According to PBEsol, orthorhombic Ca4ZnCd3Si4 [#44] (remark: doubtful: the cell and its end members may not have kept one structure) has a ΔH_mix relative to CaZnSi (P63/mmc) and CaCdSi (P63/mmc) of 8.583 meV atom⁻¹.